Calculated properties

At the DFT-HSE06 level, an N vacancy with added F near the interface of Si3N4 on the polar faces of Al0.25Ga0.75N (1.2 Å into the amorphous Si3N4 from interface 1, the metal face, (0001), of Al0.25Ga0.75N against Si3N4) (remark: one site in one model; not checked against measurements) shows a F binding energy (positive if bound) relative to interstitial F 4.7 Å into amorphous Si₃N₄, Fermi level at the VBM of Al₀.₂₅Ga₀.₇₅N of 4.18 eV, a F dissociation energy to an interstitial site 4.7 Å into a-Si₃N₄, midgap EF of Al₀.₂₅Ga₀.₇₅N (positive if bound) of 2.53 eV and a F binding energy (positive if bound) relative to interstitial F 4.7 Å into amorphous Si₃N₄, Fermi level at the CBM of Al₀.₂₅Ga₀.₇₅N of -0.08 eV.